DFT results

tetragonal MgFe2B2 (I4/mmm, tetragonal)
functional: PBEsol+DMFT
remark: not the ground state
maximum long-time d-shell magnetic moment in the paramagnetic phase: 0.714 Bohr magnetons
maximum equal-time d-shell moment: 1.831 Bohr magnetons
quasiparticle mass enhancement: 1.907

trigonal Mg2Al2Se3Te2 (P-3m1, trigonal)
functional: LDA (VWN)
computed lowest direct band-gap energy E_dir: 2.107 eV